Calculations on Cu$_{2}$MnS$_{4}$Si(100) in I$\bar{4}$2m, tetragonal (13.2 Å thick) with PBEsol yield a workfunction of 6.08 eV.
Calculations on NSc$_{2}$Zn(001) in Cmcm, orthorhombic (8.8 Å thick) with r²SCAN yield a workfunction of 3.47 eV.
Experiment gives Br3RbV (P63/mmc) an ordered moment of 1.5 μB (hexagonal, for V, extrapolated to 0 K). With LDA, we obtain for Br$_{3}$RbV in P6$_{3}$/mmc, hexagonal (remark: doubtful: the moment doesn't fit the electron count, so bands are partly filled on this k-mesh) a highest spin magnetic moment among all atomic sites of 2.341 Bohr magnetons.
Calculations on a neutral Li interstitial in LiLa2FeO6 in R-3 (40-atom cell) with r²SCAN (remark: not the ground state) yield a net μ$_{spin}$ per cell of 11 Bohr magnetons and a highest spin magnetic moment among all atomic sites of 2.417 Bohr magnetons.
Calculations on the neutral Si vacancy (6-fold site) in Ni$_{2}$Si$_{3}$ in P6$_{3}$/mmc, hexagonal (Si-rich limit, 40-atom supercell) with HSE06 (remark: doubtful: it includes the strain energy of another functional's geometry) yield a formation energy of 2.70 eV.
Calculations on a (100)-oriented slab of GeTe (approximately 12 Å thick, with Cd on the outermost Ge sites) with MS2 yield a workfunction of 4.63 eV.
With HSE06, we obtain for the neutral Ga vacancy in GaMgSc in P6$_{3}$/mmc, hexagonal (supercell of 36 atoms) an electronic DOS in a window of about ±0.4 eV centered on the Fermi energy of 0.313 states/eV per atom.
With HSE06, we obtain for the (11-20) surface of In2O3 in R-3 (11.1 Å film) a γ$_{surf}$ of 1.20 J/m^2.
With PBEsol, we obtain for NOTi$_{4}$ in I4$_{1}$md, tetragonal an electronic DOS in a window of about ±0.4 eV centered on the Fermi energy of 0.547 states/eV per atom.
With PBEsol, we obtain for AgCu$_{5}$Pt$_{4}$(101) in P4/mmm, tetragonal (10.8 Å thick) an electronic DOS in a window of about ±0.2 eV centered on the Fermi energy of 0.759 states/eV per atom.
Calculations on CaZn4Si3 in P4/mmm with HSE06 yield a C$_{33}$ of 132.3 GPa, a C$_{44}$ of 56.18 GPa and an isotropic Poisson ratio (VRH) of 0.264.
With HSE06, we obtain for Cd3Zn2S5 in C2 a calculated largest E$_{g}$ near the Fermi energy of 2.516 eV and a calculated HOMO-LUMO gap of 2.516 eV.
With HSE06, we obtain for the (100) surface of YbRu2Ge2 in I4/mmm (6.3 Å film) (remark: doubtful: it includes the strain energy of another functional's geometry) a γ$_{surf}$ of 1.88 J/m^2.
With LDA, we obtain for AuCl$_{4}$K$_{5}$(100) in C2/m, monoclinic (12.9 Å thick) an EA of 1.33 eV.
Calculations on Cd$_{2}$Hg$_{4}$Mg$_{2}$SeTe$_{7}$ in I4mm, tetragonal with r²SCAN yield an E$_{form}$ of -0.36 eV per atom.
Calculations on Pt2SnBi in Pmmn with PET-OMAD-S (machine-learned potential) (remark: without LO-TO splitting) yield a highest optical phonon frequency at Γ of 193 cm^-1.
With LDA, we obtain for GeHgS(11$\bar{2}$0) in P3m1, trigonal (10.7 Å thick) an EA of 4.47 eV.
With PBEsol, we obtain for a neutral Ga vacancy (6-fold site) in Pt6Ga8Si in R-3 (30-atom cell, from the pure elements) (remark: doubtful) a formation energy of 1.01 eV.
Calculations on Cs2InCrI5Cl in I4mm with HSE06 (remark: not the ground state) yield a magnetic moment of 0.30 Bohr magnetons per atom.
With r²SCAN, we obtain for the (110) surface of Sr4ZnIn3 in P4/mmm (5.6 Å film) a workfunction of 2.70 eV.
With r²SCAN, we obtain for Pd$_{8}$SSi$_{2}$(110) in C2/m, monoclinic (3.8 Å thick) a workfunction of 4.58 eV.
With PBEsol, we obtain for Sr at the Rb position in Cl$_{5}$NiRb$_{2}$ in I4mm, tetragonal (substituted fraction x = 1/8) a net μ$_{spin}$ per cell of 4.919 Bohr magnetons and a highest spin magnetic moment among all atomic sites of 1.011 Bohr magnetons.
Calculations on AuBa(100) in Pnma, orthorhombic (4.1 Å thick) with PBEsol yield a mean nearest-neighbour (NN) spacing of 3.090 Å, a film thickness (nucleus to nucleus) of 2.783 Å and a shortest interatomic distance of 3.036 Å.
Calculations on Pb at the Ge position in Ge$_{2}$PdTi$_{2}$ in P4/mbm, tetragonal (Pb doping level: 12.5%) with r²SCAN yield an a-axis length of 6.543 Å, a c of 3.820 Å, a mean dopant-site bond length (CN = 9) of 2.779 Å and a relative change in mean atomic volume of 3.948 %.